Formula; Space group; System; Method; Result; experimental value
B2O3; R-3c, rhombohedral; -; r2SCAN+rVV10; "lattice constant a 4.359 Å; lattice constant c 17.50 Å; density 2.408 g/cm³; mean distance to the nearest neighbour 1.368 Å; mean spacing of the layers 2.917 Å"; B2O3 (amorphous): density = 1.84 g/cm³ (293 K)
ordered Ga0.2Al0.8Sb; R3m, rhombohedral; -; PBE; "lattice constant a 4.407 Å; lattice constant c 53.88 Å"; -
ordered KO3Br0.5Cl0.5; R3m, rhombohedral; -; r²SCAN; "lattice constant a 5.864 Å; lattice constant c 16.77 Å"; -
FePS3; -; sheet; PBEsol; "lattice constant a 5.750 Å; mean distance to the nearest neighbour 2.120 Å; height between the outermost atoms 3.051 Å; mean distance from Fe to its 6 nearest neighbours 2.419 Å"; -
molybdenum platinum silicide (MoPt2Si3); Pmc21, orthorhombic; Zn_Si defect (next to 2 Mo, 4 Pt and 2 Si), 1 out of 12; PBEsol; "lattice constant a 3.485 Å; lattice constant b 9.189 Å; lattice constant c 5.467 Å; mean distance from the doped site to its 8 nearest neighbours 2.616 Å; change in volume per atom 0.349 %"; -
scandium cadmium sulfide (Sc2CdS4); I41/amd, tetragonal; Ca_Cd defect, 1 out of 4; PBEsol; "lattice constant a 7.583 Å; lattice constant c 10.75 Å; mean distance from the doped site to its 4 nearest neighbours 2.612 Å; change in volume per atom 1.694 %"; -
WHfO4; Cmmm; -; PBE; "lattice constant a 6.819 Å; lattice constant b 6.995 Å; lattice constant c 3.063 Å"; -
ordered Mg0.5Zn0.5O; P3m1, trigonal; N_O defect (site 4 of 6), N doping level: 16.7%; PBEsol; "lattice constant a 3.238 Å; lattice constant c 15.71 Å; mean distance from the doped site to its 4 nearest neighbours 2.000 Å; change in volume per atom 0.212 %"; -
Mo2SSeTe2; Cm; In substituting for Mo (next to 2 S and 4 Te), 25% In; rVV10; "lattice constant a 28.21 Å; lattice constant b 3.482 Å; lattice constant c 6.061 Å; mean distance from the doped site to its 6 nearest neighbours 2.822 Å; change in volume per atom 5.332 %"; -
lithium scandium niobium sulfide (Li2ScNbS4); P2/m, monoclinic; -; PBE; "lattice constant a 6.150 Å; lattice constant b 3.501 Å; lattice constant c 6.306 Å; density 3.424 g/cm³; mean distance to the nearest neighbour 2.551 Å; mean distance from Nb to its 6 nearest neighbours 2.533 Å"; -
lanthanum zirconium oxide (La2Zr2O7); Fd-3m, cubic; -; PBEsol; lattice constant a 10.74 Å; a = 10.793 Å (298 K)
Co-Ni-Sn compound CoNiSn4; P4/mmm, tetragonal; Ag_Ni defect, 1 out of 4; PBEsol; "lattice constant a 4.391 Å; lattice constant c 6.201 Å; mean distance from the doped site to its 8 nearest neighbours 2.802 Å; change in volume per atom 3.139 %"; -
ZrTiS4; P-3m1; V substituting for Ti, 1 in 4; PBE+D3(BJ); "lattice constant a 3.493 Å; lattice constant c 11.18 Å; mean distance from the doped site to its 6 nearest neighbours 2.404 Å; change in volume per atom -1.387 %"; -
Al2CTe; R3m, rhombohedral; -; PBEsol; "lattice constant a 3.625 Å; lattice constant c 19.98 Å; density 4.240 g/cm³; mean distance to the nearest neighbour 2.142 Å; shortest distance between two atoms 1.933 Å"; -
Cd4S3Te; P3m1; As substituting for S (site 2 of 3), 1 in 12; PBEsol; "lattice constant a 4.219 Å; lattice constant c 14.03 Å; mean distance from the doped site to its 4 nearest neighbours 2.541 Å; change in volume per atom 0.259 %"; -
Zr2CN; P4/mmm, tetragonal; S_N defect, 1 out of 8; PBE; "lattice constant a 3.325 Å; lattice constant c 4.685 Å; mean distance from the doped site to its 6 nearest neighbours 2.503 Å; change in volume per atom 2.828 %"; -
barium strontium niobium oxide (Ba3SrNb2O9); P-3m1, trigonal; -; PBEsol; "lattice constant a 5.914 Å; lattice constant c 7.658 Å"; -
B2CTe; R3m; As substituting for Te, 14.3% As; rev-vdW-DF2; "lattice constant a 3.058 Å; lattice constant c 18.41 Å; mean distance from the doped site to its 3 nearest neighbours 2.034 Å; change in volume per atom -1.503 %"; -
Ge; -; -; r²SCAN; "lattice constant a 5.675 Å; density 5.280 g/cm³; mean distance to the nearest neighbour 2.457 Å; mean distance from Ge to its 4 nearest neighbours 2.457 Å"; a = 5.66 Å (298 K), density = 5.323 g/cm³ (at STP)
BaFe2HfO6; R3; -; PBE; "lattice constant a 5.495 Å; lattice constant c 14.56 Å"; -
CaF2-type NiSi2; -; -; LDA; lattice constant a 5.355 Å; a = 5.407 Å (bulk)
lanthanum scandium lutetium oxide (La2ScLuO6); Pm, monoclinic; -; PBE; "lattice constant a 6.136 Å; lattice constant b 3.876 Å; lattice constant c 6.205 Å; density 6.712 g/cm³; mean distance to the nearest neighbour 2.185 Å; mean distance from Sc to its 4 nearest neighbours 2.033 Å"; -
LiNiVO4; Cmcm; Hg substituting for Li, 1 in 4; PBE; "lattice constant a 5.672 Å; lattice constant b 8.721 Å; lattice constant c 6.354 Å; mean distance from the doped site to its 4 nearest neighbours 2.289 Å; change in volume per atom 5.201 %"; -
ordered AlSe0.5S0.5; R3m, rhombohedral; P_S defect (site 1 of 2), 1 out of 8; PBE+D3(BJ); "lattice constant a 3.663 Å; lattice constant c 47.06 Å; mean distance from the doped site to its 3 nearest neighbours 2.321 Å; change in volume per atom -0.459 %"; -
ordered Sr0.5Ca0.5CuSb; P-3m1, trigonal; Pb_Cu defect, 1 out of 8; PBE; "lattice constant a 4.558 Å; lattice constant c 8.781 Å; mean distance from the doped site to its 3 nearest neighbours 2.955 Å; change in volume per atom 4.723 %"; -
ordered AlP0.4As0.6; R3m, rhombohedral; -; r²SCAN; "lattice constant a 3.956 Å; lattice constant c 48.44 Å"; -
Hf2Ti3N5; R-3m; -; PBEsol; "lattice constant a 3.075 Å; lattice constant c 37.23 Å"; -
Ni-Al compound NiAl; R-3m, rhombohedral; +1.6% biaxial strain in the (0001) plane ({111} of the parent cubic lattice); PBE; "lattice constant a 2.775 Å; lattice constant c 11.61 Å"; -
Hf3SeS5; P31m, trigonal; -; PBE+D3(BJ); "lattice constant a 6.274 Å; lattice constant c 5.824 Å; density 6.481 g/cm³; mean distance to the nearest neighbour 2.551 Å; mean spacing of the layers 5.824 Å"; -
CuAl2O2S2; Imma; Cl substituting for S, 1 in 8; PBEsol; "lattice constant a 5.987 Å; lattice constant b 7.058 Å; lattice constant c 8.535 Å; mean distance from the doped site to its 5 nearest neighbours 2.509 Å; change in volume per atom -0.042 %"; -
ordered Hf1.5Zr0.5CN; I4/mmm, tetragonal; -; r²SCAN; "lattice constant a 4.593 Å; lattice constant c 9.177 Å"; -
scandium yttrium indium oxide (Sc2YInO6); R3, rhombohedral; -; PBEsol; "lattice constant a 5.482 Å; lattice constant c 14.38 Å"; -